Calculated properties

the fourth intermediate in the aqueous cleavage of the Ti-N bond of Ti(OOH)(OH)2-NHTi(OH)3 (a cluster model of titanium nitride in peroxide) by HO2⁻ (keeping its O-O bond), 3 further explicit waters, etchant at 1 mol/L, a path on which the metal first binds the new group; at this point: with the bond whole and a new group other than water on the metal by B3LYP-D4/C-PCM => Ti–N(leaving group) distance 2.069 Å
the gas-phase ligand exchange Ti(N(CH3)2)2Cl2 + SiH3N(CH3)2 → Ti(N(CH3)2)3Cl + SiH3Cl by ωB97X-D3(BJ) => length of the new titanium–nitrogen bond in the first reaction product 1.86 Å, Mayer bond order between the newly bonded Ti and N atoms in the first product 1.06, Hirshfeld charge q(Ti) in the first product 0.45 e, Si-Cl distance (new bond, second product) 2.05 Å, Mayer bond order of the new Si-Cl bond in the second product 1.13, Hirshfeld charge on Si in the second product 0.34 e
TS2 of Ti–N bond breaking by HCl(aq), TiF₃–NHTi(OH)₃ model cluster of an oxidized Ti nitride surface, 3 further explicit waters, etchant at 1 mol/L, its parts already together, a path on which the metal first binds the new group; at this point: Ti-N breaks by B3LYP-D4/C-PCM => Ti–N(leaving group) distance 3.129 Å, imaginary frequency magnitude 77 cm^-1